First-principles data

rock-salt MgSe (Fm-3m) / HSE06+BSE / refractive index at 589 nm with excitons: 2.788 [measured: refractive index 2.44 (rock salt, at 589 nm)]
AlAsInP (No. 17) / GGA-PBEsol / formation energy: -0.33 eV/atom
Se2Te3Zn5 (No. 119) / GGA-PBEsol (remark: doubtful) / mean electronic relative permittivity: 8.585 / mean lattice thermal conductivity at 300 K: 10.79 W/(m K) / lattice thermal conductivity across the c axis at 300 K: 11.93 W/(m K) / mean lattice thermal conductivity at 300 K with a single isotope of each element: 11.15 W/(m K) / long-wavelength refractive index (mean over directions): 2.930
m-hafnium(IV) oxide, +2% biaxial strain in the (010) plane / HSE / calculated band gap: 5.78 eV [measured: unstrained HfO2 (monoclinic, P21/c): band gap 5.7 eV]
Br3IPd2Se2 (No. 6) / rev-vdW-DF2 / formation energy: -0.45 eV/atom
CaRu2Sb2 (I4/mmm) / GGA-PBEsol / formation energy: -0.36 eV/atom
ThCr2Si2-type BaRh2As2 (I4/mmm) / r²SCAN / volume: 21.4 Å³/atom
AgGaS4Zn2 (No. 121) / r²SCAN / electron effective mass: 0.19 m_e